With DFT (r2SCAN), we obtain for the (110) surface of ZrNi4In (F-43m, #216) a surface energy of 1.93 J/m2.
Calculations on the (100) surface of MgAlSbTe (Pmn21, #31) with r2SCAN+rVV10 yield a surface energy of 0.60 J/m2.
Calculations on the (0001) surface of Mg2TiB4 (R-3m, #166) with DFT (r2SCAN) yield a surface energy of 1.08 J/m2.
Calculations on the (10-2) surface of ScHf6Zr3N12 (P2/m, #10) with DFT-LDA yield a surface energy of 1.61 J/m2.
With DFT (r2SCAN), we obtain for the (001) surface of Ca3AlGe2 (Pnma, #62) a surface energy of 0.71 J/m2.
With DFT (r2SCAN), we obtain for the (001) surface of orthorhombic cadmium metastannate a surface energy of 1.30 J/m2.
Calculations on the (110) surface of ZrTi2O6 (P1, #1) with DFT (r2SCAN) yield a surface energy of 1.26 J/m2.
With r2SCAN+rVV10, we obtain for the (210) surface of RbPaO3 (Pm-3m) a surface energy of 1.31 J/m2.
With DFT (r2SCAN), we obtain for the (102) surface of MoNiB (Pnma) (no spin) a surface energy of 3.38 J/m2.
Calculations on the (10-2) surface of lead(II) metasilicate (P2/c, #13) with DFT (r2SCAN) yield a surface energy of 0.63 J/m2.
Calculations on the (101) surface of Ac2PtN3 (Immm) with r2SCAN+rVV10 yield a surface energy of 1.57 J/m2.
Calculations on the (0001) surface of Sc2InN (P63/mmc, #194) with DFT (PBEsol) yield a surface energy of 1.56 J/m2.